| crystal | case | functional | remark | result |
|---|---|---|---|---|
| OH-terminated amorphous HfO2 (6.7 OH nm⁻²) | reaction GeCl4 → GeCl3* + Cl*, supercell area of 1.19 nm² | r2SCAN+rVV10 | not checked against measurements; one patch of a glass that a learned potential made | ΔE_rxn (separated reactants → adsorbed products) -1.51 eV |
| α-cristobalite SiO2(101) with 4.9 single silanols per nm² | reaction O-H* + Hf(NEtMe)4 → O-Hf(NEtMe)3* + HNEtMe (Hf(NEtMe)4 = tetrakis(ethylmethylamido)hafnium), 1.63 nm² cell | r2SCAN+rVV10 | not checked against measurements | ΔE_rxn (separated reactants → adsorbed products) -2.60 eV; reaction energy including product desorption, relative to the separated reactants -1.77 eV; energy of desorption of the volatile product 0.83 eV |
| bare TiN(100) | reaction C5HF6O2* + H2 → Hhfac + H* at a full inhibitor layer of hexafluoroacetylacetone (enol) (bound by Hhfac → C5HO2F6* + ½ H2; 2.8 per nm²), 1.78 nm² cell | RPBE//r2SCAN+rVV10 | r2SCAN+rVV10 missed its lab check on layers' densities and losses; its electronic state is in doubt; other bonds change too | reaction energy including product desorption, relative to the separated reactants -0.22 eV |